Calculated properties

HSE06 hybrid DFT gives a regular Si-Si bond with added F near the interface of SiO2 on relaxed Si0.5Ge0.5(001) (0.7 angstroms inside the Si0.5Ge0.5 from interface 2) (remark: one site in one model; a metastable level; the passivant doesn't stay bonded at the defect; this method missed its lab check) an E(0/-1) − E_V, with E_V of Si0.5Ge0.5 of 0.27 eV.